First-principles data

Formula; Symmetry; Case; Method; Remark; Result
La3Co2Ge4; C2/m; Bi substituting for Ge (3-fold site), 1 in 12; HSE06; doubtful: it includes the strain energy of another functional's geometry; substitution energy 0.8 eV
SrMgInAl2; Imm2; -; SG4; -; density of states within about 0.4 eV of the Fermi level 0.312 states/eV per atom
tetragonal AuCu8; No. 139; -; EAM (force field); -; "elastic constant C44 83.25 GPa; Poisson's ratio (Hill average) 0.362; longitudinal speed of sound in a polycrystal 4.871 km/s; transverse speed of sound in a polycrystal 2.267 km/s; elastic Debye temperature 329.4 K"
(11-20) CaAl2Si2-type BaMg2As2 surface; No. 164; d_slab = 6.7 Å; PET-OMat-S (machine-learned potential); -; surface energy 0.6 J/m²
(100) tetragonal LaAg2Zn2 surface; No. 139; d_slab = 8.5 Å; r2SCAN; -; surface energy 0.9 J/m²
Ba3Pd7In2; C2/m; (100) surface, 14.0 Å film; PBEsol; -; density of states within about 0.2 eV of the Fermi level 0.483 states/eV per atom
(010) monoclinic Y2RhSn surface; No. 11; d_slab = 7.7 Å; r2SCAN; -; density of states within about 0.2 eV of the Fermi level 0.662 states/eV per atom
tetragonal Cs2TeI4; No. 139; neutral Vac_Cs defect, supercell of 28 atoms; r2SCAN; -; "net spin moment of the cell 1 μB; largest spin moment on one atom 0.111 μB"
orthorhombic Ba2AgIn7; No. 21; Sn_In defect (site 1 of 5), substituted fraction x = 1/21; rMS-RPBEl; -; density of states within about 0.4 eV of the Fermi level 0.363 states/eV per atom
orthorhombic Zn4S3Se; Pmc21; B-on-Zn substitution (site 2 of 4), 1-in-16 replacement; r2SCAN+D3(BJ); doubtful: the moment doesn't fit the electron count, so bands are partly filled on this k-mesh; "net spin moment of the cell 0.629 μB; largest spin moment on one atom 0.122 μB"
YAl3O6; -; film with its surfaces parallel to the (100) planes, with a thickness of about 10 Å, orientation given in the ordered crystal's own axes; LDA; -; calculated smallest direct gap 2.784 eV
tetragonal Ca4La2As3O2; No. 139; neutral O_i defect, supercell of 44 atoms; HSE06; doubtful; density of states within about 0.4 eV of the Fermi level 0.117 states/eV per atom